* amorphous In-Ga-Zn oxide (In:Ga:Zn = 1:2:1), O atom (bonded to 1 Ga and 3 Zn; 2.82 Å from the defect) at interstitial H (charge +1; as a hydroxyl; nearest metals In at 2.6 Å, Zn at 2.7 Å, In at 2.8 Å, Zn at 2.9 Å and In at 3.0 Å): r²SCAN (remark: not checked against measurements; a learned potential made the glass; without the cell's charged background, about 0.2 eV higher per unit of positive charge; with the core hole its sign may differ) initial-state O 1s binding energy relative to the average for oxygen in the defect-free film 0.36 eV, ΔE_B(O 1s, initial state) with respect to the same site in the defect-free cell 0.04 eV